Computed values

1. Ca$_{2}$FeO$_{6}$Ta [P2$_{1}$/m]: Boltzmann equation in r2SCAN (remark: without scattering by spins) max/min LTC anisotropy at 300 K (DFT-r2SCAN + BTE) 1.34, lowest directional κ$_{L}$ at 300 K (r2SCAN, phonon BTE) 3.48 W/m-K, r²SCAN-calculated mean κ$_{ph}$ at 300 K 4.04 W/m-K
2. LiVF4 [P21/c]: Boltzmann equation in r2SCAN (remark: without scattering by spins) max/min LTC anisotropy at 300 K (DFT-r2SCAN + BTE) 2.05, lowest directional κ$_{L}$ at 300 K (r2SCAN, phonon BTE) 2.62 W/m-K, r²SCAN-calculated mean κ$_{ph}$ at 300 K 4.05 W/m-K
3. ScCrO3 [Pnma]: Boltzmann equation in r2SCAN (remark: without scattering by spins) max/min LTC anisotropy at 300 K (DFT-r2SCAN + BTE) 1.33, lowest directional κ$_{L}$ at 300 K (r2SCAN, phonon BTE) 5.38 W/m-K, r²SCAN-calculated mean κ$_{ph}$ at 300 K 6.2 W/m-K
4. O$_{20}$Sn$_{9}$Ti [C2/m]: Boltzmann equation in r2SCAN max/min LTC anisotropy at 300 K (DFT-r2SCAN + BTE) 1.40, lowest directional κ$_{L}$ at 300 K (r2SCAN, phonon BTE) 20.04 W/m-K, average phonon linewidth-to-frequency ratio at 300 K from the Boltzmann transport equation with r2SCAN 0.97 %, r²SCAN-calculated mean κ$_{ph}$ at 300 K 23.9 W/m-K
5. Pr3GaSe2 [Immm]: Boltzmann equation in r2SCAN (remark: without scattering by electrons; metallic, and in good metals electrons carry most of the heat; the lattice part leaves out scattering by electrons, so may be too high) max/min LTC anisotropy at 300 K (DFT-r2SCAN + BTE) 1.46, lattice thermal conductivity along the least conductive direction at 300 K (r2SCAN) 11.9 W/m-K, average κ$_{L}$ at 300 K (BTE, r2SCAN) 14.22 W/m-K
6. ordered Ga$_{0.125}$Al$_{0.875}$N [Cm]: Boltzmann equation in r2SCAN max/min LTC anisotropy at 300 K (DFT-r2SCAN + BTE) 1.18, lowest directional κ$_{L}$ at 300 K (r2SCAN, phonon BTE) 124.81 W/m-K, average phonon linewidth-to-frequency ratio at 300 K from the Boltzmann transport equation with r2SCAN 0.20 %, r²SCAN-calculated mean κ$_{ph}$ at 300 K 139.12 W/m-K
7. CuGaGeTe$_{4}$ [I$\bar{4}$]: Boltzmann equation in r2SCAN+rVV10 max/min LTC anisotropy at 300 K (DFT-r2SCAN + BTE) 1.11, lowest directional κ$_{L}$ at 300 K (r2SCAN, phonon BTE) 4.63 W/m-K, mean fractional phonon linewidth ⟨Γ/ω⟩ at T = 300 K from vdW-corrected r²SCAN 1.2 %, average κ$_{L}$ at 300 K (BTE, r2SCAN) 4.96 W/m-K
8. C$_{2}$Ho$_{2}$Te [C2/c]: Boltzmann equation in r2SCAN (remark: without scattering by electrons; metallic, and in good metals electrons carry most of the heat; the lattice part leaves out scattering by electrons, so may be too high) max/min LTC anisotropy at 300 K (DFT-r2SCAN + BTE) 1.52, lowest directional κ$_{L}$ at 300 K (r2SCAN, phonon BTE) 1.79 W/m-K, r²SCAN-calculated mean κ$_{ph}$ at 300 K 2.19 W/m-K
9. BGdN$_{2}$ [R$\bar{3}$c]: Boltzmann equation in r2SCAN (remark: without scattering by spins) max/min LTC anisotropy at 300 K (DFT-r2SCAN + BTE) 1.54, lowest directional κ$_{L}$ at 300 K (r2SCAN, phonon BTE) 3.91 W/m-K, average κ$_{L}$ at 300 K (BTE, r2SCAN) 4.62 W/m-K, isotropically averaged lattice contribution to the thermal conductivity for a crystallite size of 50 nm at 300 K (DFT, r2SCAN) 2.8 W/m-K
10. N$_{2}$WY [Pnma]: Boltzmann equation in r2SCAN (remark: without scattering by electrons; metallic, and in good metals electrons carry most of the heat; the lattice part leaves out scattering by electrons, so may be too high) max/min LTC anisotropy at 300 K (DFT-r2SCAN + BTE) 2.04, lowest directional κ$_{L}$ at 300 K (r2SCAN, phonon BTE) 16.99 W/m-K, average κ$_{L}$ at 300 K (BTE, r2SCAN) 23.14 W/m-K, isotropically averaged lattice contribution to the thermal conductivity for a crystallite size of 20 nm at 300 K (DFT, r2SCAN) 7.03 W/m-K
11. GeO$_{8}$Pb$_{3}$ [Immm]: Boltzmann equation in r2SCAN (remark: without scattering by electrons) max/min LTC anisotropy at 300 K (DFT-r2SCAN + BTE) 1.32, lowest directional κ$_{L}$ at 300 K (r2SCAN, phonon BTE) 5.34 W/m-K, r²SCAN-calculated mean κ$_{ph}$ at 300 K 6.15 W/m-K
12. CuHg2InS4 [Pmn21]: Boltzmann equation in r2SCAN (remark: without scattering by electrons) max/min LTC anisotropy at 300 K (DFT-r2SCAN + BTE) 1.77, lattice thermal conductivity along the least conductive direction at 300 K (r2SCAN) 0.96 W/m-K, average κ$_{L}$ at 300 K (BTE, r2SCAN) 1.24 W/m-K